Simulation summary

crystal, symmetry, case, method, remark, result
Mg₂SnHg₂S₅, R3m, -, DFT-r2SCAN, -, lattice parameter a 3.846 Å; lattice parameter c 47.71 Å; ρ 5.940 g/cm3; mean nearest-neighbour distance 2.687 Å; shortest center-to-vertex distance in the S coordination polyhedron 2.614 Å; distance from S to its farthest first-shell neighbor 2.873 Å
Ca2BiInS5, Cmc21, at 6 GPa, N12, -, theoretical lowest direct bandgap 2.001 eV
LiSc₄Ir₂, R-3m, -, HISS, doubtful: it relaxed to a cell whose proportions differ from the given one's by over 8%, mean atomic volume 19.2 A^3/atom
RbZnCrF₆, P312, -, DFT-PBEsol, -, ρ 3.602 g/cm3; mean nearest-neighbour distance 2.026 Å; lattice parameter a 5.292 Å; lattice parameter c 6.022 Å; mean distance d_avg of the 6 nearest atoms from the Zn site 2.048 Å
Ca₂IrRhZn₄, Amm2, -, DFT-HSE06, -, ΔEf -0.41 eV per atom
V₂Pt₃, Immm, at a pressure of 6 GPa, DFT-r2SCAN, -, lattice parameter a 2.691 Å; lattice parameter b 3.801 Å; lattice parameter c 13.71 Å; ρ 16.27 g/cm3; mean nearest-neighbour distance 2.648 Å; shortest center-to-vertex distance in the Pt coordination polyhedron 2.641 Å
CBrAs, R3m, -, r²SCAN+rVV10, -, ΔEf 0.96 eV per atom
Au₂Sn₃, P6₃/mmc, -, WC, doubtful: it includes the strain energy of another functional's geometry, ΔEf -0.12 eV per atom
HfZrPt₂Pd₄, P4/mmm, "(110) biaxial strain, ε = +1.6%", LDA (VWN), "doubtful: the average over energy may be far from the value at the Fermi level itself, and can even change the other way", "near-Fermi-level density of states (DOS, window half-width ≈ 0.2 eV) 0.288 states/eV per atom"
ZrV₂N, Cmmm, at a pressure of 5 GPa, MGGAC, -, "near-Fermi-level density of states (DOS, window half-width ≈ 0.2 eV) 0.865 states/eV per atom; average band velocity magnitude at EF 2.239 10⁵ m/s"
HfZrFe₄, P-3m1, lattice fixed to that of HfTiFe₄, MACE-MPA-0 (machine-learned potential), -, Hill shear modulus 62.59 GPa; Young's modulus (Voigt–Reuss–Hill average) 169.0 GPa; single-crystal elastic constant C11 272.0 GPa; single-crystal elastic constant C12 145.4 GPa; single-crystal elastic constant C13 136.8 GPa; single-crystal elastic constant C33 308.1 GPa
TiSe₂ (titanium diselenide), P4₂/mnm, -, DFT-PBEsol, -, "near-Fermi-level density of states (DOS, window half-width ≈ 0.2 eV) 0.211 states/eV per atom"
KSbI4, C2/m, -0.75% biaxial strain in the (100) plane, MACE-MPA-0+D3(BJ) (machine-learned potential), -, mean atomic volume 42.8 A^3/atom
ZrSiS₄, I4₁/a, -, DFT-HSE06, -, theoretical Eg 1.44 eV
WRu₂Zn, P4/mmm, lattice fixed to that of WCo₂Zn, PBEsol+SOC, -, "near-Fermi-level density of states (DOS, window half-width ≈ 0.2 eV) 0.882 states/eV per atom"
CuNCO, Cm, "+3.6% strain along [010], no Poisson relaxation", DFT-PBEsol, -, me* 1.38 m_e